Calculated properties

Calculations on neutral antisite Ti on the Ge sublattice in Ti6Ge2Si in No. 157 (54-atom host supercell, chemical potentials taken from the elemental phases) with PET-MAD-S 1.6 (machine-learned potential) yield a formation energy of 3.20 eV.
Calculations on Br replacing Se (site 2 of 4) in AgBSe2 in No. 1 (substituted fraction x = 1/16) with r2SCAN (remark: doubtful: it includes the strain energy of another functional's geometry) yield a substitution energy of 1.30 eV.
Calculations on the YHOSe (110) surface in No. 11 (12.5 Å thick) with r²SCAN+D3(BJ) yield an ionization potential of 3.87 eV.
Calculations on intermetallic La2Zn2In in No. 127 with r²SCAN+SOC yield a density of states within about 0.2 eV of the Fermi level of 0.858 states/eV per atom.
With PBEsol, we obtain for a neutral As vacancy defect in monazite-type LaAsO4 (24-atom host supercell, chemical potentials taken from the elemental phases) a formation energy of 7.16 eV.
Calculations on barium palladium antimonide (BaPd6Sb4) in No. 187 with r²SCAN+SOC yield a density of states within about 0.4 eV of the Fermi level of 0.464 states/eV per atom.
Calculations on intermetallic Pd2In3 in No. 164 with MN15-L yield a density of states within about 0.4 eV of the Fermi level of 0.286 states/eV per atom.
With rVV10, we obtain for titanium manganese selenide (Ti2MnSe6) in No. 12 a volume of 22.1 Å³/atom.
With PBEsol+U, we obtain for a neutral C self-interstitial in gaspéite (NiCO3) (supercell of 40 atoms) (remark: not the ground state) a net spin moment of the cell of 16 μB and a largest spin moment on one atom of 1.750 μB.
With SG4, we obtain for Au replacing Cu in calcium copper iridium oxide (CaCu3Ir4O12) in No. 204 (substituted fraction x = 1/6) a density of states within about 0.4 eV of the Fermi level of 0.639 states/eV per atom.
Calculations on the (110) surface of TiPtCuAl in F-43m (6.5 Å film) with optB88-vdW yield a work function of 4.60 eV.
With vdW-DF-cx, we obtain for the (101) surface of calcium yttrium arsenide (CaY2As2) in No. 127 (10.5 Å thick) a density of states within about 0.2 eV of the Fermi level of 0.517 states/eV per atom.
Calculations on neutral antisite Ti on the La sublattice in lanthanum yttrium titanium oxide (LaYTiO5) in No. 1 (32-atom host supercell, chemical potentials taken from the elemental phases) with PBEsol yield a formation energy of 1.39 eV.
With r²SCAN-L, we obtain for W replacing Mo (next to 4 Mo and 12 Ru) in intermetallic Ti3Mo3Ru7 in No. 160 (substituted fraction x = 1/12) (remark: doubtful: it includes the strain energy of another functional's geometry) a substitution energy of 0.11 eV.
With r²SCAN+rVV10, we obtain for ordered Ba0.5Ca0.5Ni2Ge in No. 187 (remark: doubtful: it includes the strain energy of another functional's geometry) a formation energy of -0.40 eV/atom.
Calculations on ZrBrCl in P21/m with rVV10 (remark: doubtful: the gap is so narrow that the bands may be inverted) yield a hole mass (harmonic mean over directions) of 0.866 m_e.